Calculated properties

Ho-Mg-Sn compound HoMgSn (#139)
functional: phonons alone in r2SCAN, at 300 K
electron λ_mfp (300 K, r2SCAN): 11.7 nm

HoBO3 (C2/c), temperature: 300
functional: DFT-r2SCAN
r2SCAN Boltzmann-transport lattice thermal conductivity κ_l along the best-conducting direction at 300 K: 7.23 W/(m·K)
isotopically pure average lattice thermal conductivity at 300 K (r2SCAN, BTE): 6.17 W/(m·K)
Γ_4ph/Γ_total of heat-carrying phonons at 300 K (r2SCAN, BTE): 5 %
phonon mean free path at 50% cumulative lattice thermal conductivity at 300 K (BTE, r2SCAN): 94.2 nm

CsSiH₃ (#160)
functional: DFT-r2SCAN
magnetic moment per atom: 0.00 μB per atom

Sr₈H₈I₅Br₃ (#6)
functional: DFT-r2SCAN
magnetic moment per atom: 0.00 μB per atom

AuTl2As (P63/mmc)
functional: DFT-PBEsol
E_f: -0.02 eV atom⁻¹

Sr2GaNbO6 (I4/mmm)
functional: r2SCAN+rVV10
E_f: -3.04 eV atom⁻¹

brucite Mg(OH)2 (P-3m1)
functional: the Bethe-Salpeter equation (on r2SCAN's bands, from G0W0's gap)
computed energy of the lowest optically active exciton (with E_g from G0W0): 7.45 eV

SnOBr₂ (#71)
functional: r2SCAN+rVV10
conduction-band effective mass: 0.27 m_0

Li-Hg compound Li₉Hg (#166)
functional: DFT-PBEsol
V/N: 18.5 Å^3/atom

TiBH (#63)
functional: DFT-r2SCAN
D_calc: 4.19 g/cm³
energy relative to competing phases: 87 meV atom⁻¹
atomization energy per atom: 5.15 eV atom⁻¹
N(E_F): 0.19 per eV per atom

Cs₂SCl₆ (#225)
functional: r2SCAN+rVV10
V/N: 28.8 Å^3/atom

InTiNbN₄ (indium titanium niobium nitride) (#46)
functional: DFT-r2SCAN
magnetic moment per atom: 0.00 μB per atom

AlSi₃C₃N (#20)
functional: r2SCAN+D4
conduction-band effective mass: 0.32 m_0

Sc-Zr-Ni compound ScZr₃Ni₂ (#42)
functional: DFT-PBEsol
D_calc: 6.83 g/cm³
N(E_F): 1.15 per eV per atom

ScNbN2 (P63/mmc)
functional: r2SCAN+rVV10
magnetic moment per atom: 0.00 μB per atom

LaNiPO (#129)
functional: DFT-r2SCAN
D_calc: 6.13 g/cm³
energy relative to competing phases: -40 meV atom⁻¹
atomization energy per atom: 5.83 eV atom⁻¹
N(E_F): 0.33 per eV per atom

Mg₃Ru₂Ge (magnesium ruthenium germanide) (#227)
functional: DFT-r2SCAN
magnetic moment per atom: 0.00 μB per atom

layered LiTiO2 (R-3m), wavelength: 633, thickness: 10
functional: DFT-PBEsol
volume-normalized absorption cross-section of a small spherical particle in water, averaged over λ = 400–700 nm: 23.3 μm² per μm³
volume-normalized absorption cross-section of a small spherical particle in water, averaged over λ = 700–1350 nm: 12.5 μm² per μm³
avg. imaginary dielectric constant from band-to-band transitions (800–2500 nm): 0.4

Ti2SnC (P-6m2)
functional: DFT-r2SCAN
magnetic moment per atom: 0.00 μB per atom

Ra₂TiO₄ (radium titanium oxide) (#63)
functional: r2SCAN+rVV10
V/N: 16.3 Å^3/atom

CsMoReO₇ (cesium molybdenum rhenium oxide) (#146)
functional: DFT-r2SCAN
ε_∞: 2.80
lowest zone-center optical phonon frequency: 42 cm⁻¹
highest phonon frequency at Γ with the non-analytical term correction: 1034 cm⁻¹

NaBeN (sodium beryllium nitride) (#129)
functional: r2SCAN+rVV10
D_calc: 2.77 g/cm³
energy relative to competing phases: 80 meV atom⁻¹
atomization energy per atom: 3.98 eV atom⁻¹

delafossite CuCoO₂
functional: DFT-HSE06
computed band gap: 2.45 eV

Mn₂Fe₂N (manganese iron nitride) (#123)
functional: DFT-r2SCAN
V/N: 11.7 Å^3/atom